Calculated properties

According to r²SCAN+rVV10, the point defect Ni_Cu (site 2 of 2) in KCu₂NbSe₄ (space group Pm, monoclinic) (1 in 8) has a substitution energy of 0.3 eV.